Computed values

With LDA, we obtain for Al3BP3Sb (Amm2, No. 38) a calculated minimum direct energy gap of 0.851 eV.
With PBEsol, we obtain for Al8AgNi6Pt (Cmmm, No. 65) a mean atomic volume of 13 Å^3/atom.
Calculations on Cu2ZnSnO4 (P1) with PBEsol yield a mean atomic volume of 12 Å^3/atom.
With HSE06, we obtain for Fe4O5 (I4/m) a net spin moment of 2.0 Bohr magnetons per atom.
With TASK, we obtain for Mn2PbCl6 (P-31m, No. 162) a calculated bandgap of 4.3 eV.
Calculations on Al2Co7 (P-3m1, No. 164) with PET-OMat-S (machine-learned potential) yield a bulk modulus B_0 of 178 GPa.
With WC, we obtain for Al6Zr (Fm-3m, No. 225) (remark: doubtful) a density of states within about 0.2 eV of the Fermi energy of 0.473 states/eV per atom.
With LDA+U, we obtain for CdMg3O4 (Cmmm, No. 65) a calculated bandgap of 2.3 eV.
Calculations on Pt2SnVS8 (P3m1, No. 156) with r²SCAN+D3(BJ) yield a mean atomic volume of 19 Å^3/atom.
Calculations on CdPtVLi (F-43m, No. 216) with TM yield a heat of formation of -0.2 eV/atom.
With AK13, we obtain for AlSc4SiNO8 (P21/c, No. 14) (remark: doubtful) a hole effective mass m_h* harmonically averaged over directions of 4.649 m_0.
With PET-OMat-S (machine-learned potential), we obtain for Co3NiGe3Si (R3, No. 146) an elastic stiffness constant C44 of 62.24 GPa, a Poisson's ratio from the Hill-averaged bulk and shear moduli of 0.305, a longitudinal wave speed c_L in a polycrystal of 5.633 km/s, a transverse elastic wave velocity in the polycrystal of 2.984 km/s and a Θ_D (elastic) of 431.6 K.